DFT results

film of GaSb(100) on CdSnAs2(100), fit 3 / HSE06 (remark: not checked against measurements) / valence offset (film less substrate) 0.49 eV / conduction offset (film less substrate) 0.96 eV
crystalline Rh3Cd on amorphous HfO2 with 4.5 O/nm² between them / r2SCAN (remark: a learned potential made the glass; this method failed its lab check) / effective work function 5.586 eV